With r²SCAN, we obtain for LaErAg2Si2 (P-3m1, trigonal) a volume of 22 Å³/atom.